First-principles data

At the DFT-PBEsol level, an isolated Cu adatom on 2 ML of pseudomorphic Ti on Ta(110) (remark: the added element's arrangement is assumed) shows a shortest distance to an Ti atom at the transition state of the lowest-barrier hop of 2.44 Å, an adatom height at the transition state of the easiest hop, relative to the clean surface's outermost atom of 1.88 Å and an absolute Hirshfeld spin moment of the adatom at the saddle point of the easiest hop of 0.00 Bohr magnetons.